First-principles data

Within DFT-r2SCAN, MgTaO3 in P-1, No. 2 (no spin) is found to have an average volume per atom of 11.1 Å^3/atom. BiCu4O3 in P-1 was studied in r²SCAN+rVV10, where its average volume per atom equals 13.3 Å^3/atom. Within DFT-r2SCAN, Ti3Mn2CuO in Fd-3m, No. 227 is found to have an average volume per atom of 13.1 Å^3/atom. Within DFT-r2SCAN, LiBa3RuNb4O15 in Pmc21 is found to have an average volume per atom of 13.3 Å^3/atom. Within r²SCAN+U, Cu3Ti2Ru2O12 in Pn-3, No. 201 is found to have an average volume per atom of 10.4 Å^3/atom. Y2Mn2O3Se2 in I4/mmm, No. 139 was studied in DFT-r2SCAN, where its average volume per atom equals 16.6 Å^3/atom. FeCoGe2 in R3m, No. 160 was studied in DFT-r2SCAN, where its average volume per atom equals 15.9 Å^3/atom. Co3GaGe3 in F222 was studied in DFT-r2SCAN, where its average volume per atom equals 13.7 Å^3/atom.